(C8H6O4)(C4H4N2) (P-1); HSE; theoretical smallest direct gap: 3.91 eV; theoretical fundamental gap including spin–orbit effects: 3.83 eV
Au3Rb3Sb2 (R-3m); GW (G0W0@r2SCAN); theoretical smallest direct gap: 2.02 eV; Z factor at the valence band edge: 0.76; QP renormalization factor Z_CBM: 0.79; theoretical fundamental gap including spin–orbit effects: 1.77 eV; theoretical SOC-corrected minimum direct gap: 1.97 eV
CoGeNa2O4 (Pc); HSE; theoretical smallest direct gap: 3.43 eV
Ca6Si3O11(OH)2 (P-1); HSE; theoretical smallest direct gap: 6.35 eV; theoretical fundamental gap including spin–orbit effects: 6.35 eV